Formula & Theory & Remark & log10 of the upper limit to the high-pressure-limit rate constant (s⁻¹) at 200 °C & log10 of the upper limit to the high-pressure-limit rate constant (s⁻¹) at 300 °C & log10 of the upper limit to the high-pressure-limit rate constant (s⁻¹) at 400 °C \\
\hline
gas-phase reaction Ti(MeCp)Et3 → Ti(MeCp)Et2 + Et & a collision-limit estimate on PBE0-D3(BJ) & not checked against measurements & -2.9 & 1.0 & 3.7 \\